First-principles data

| compound | space group | functional | remark | net magnetic moment [μB per atom] |
|---|---|---|---|---|
| cubic Ti2Fe3SbTe | Fd-3m | GGA-PBEsol | the magnetic order is undecided | 0.22 |
| Lu2Se3 | C2/m | r²SCAN+rVV10 | - | 0.00 |
| TiBr3 | P-1 | r²SCAN+U+rVV10 | the magnetic order is undecided | 0.25 |
| monoclinic Mn3FeSnSb3 | C2/c | r²SCAN | - | 1.67 |
| rhombohedral Mo3Re2C4 | R3m | r²SCAN | - | 0.00 |
| trigonal Ca2In2S5 | P-3m1 | r²SCAN+rVV10 | - | 0.00 |
| tetragonal RbCo2F7 | I41/amd | r²SCAN | - | 0.00 |
| monoclinic MoP2O7 | P21 | r²SCAN+U | - | 0.20 |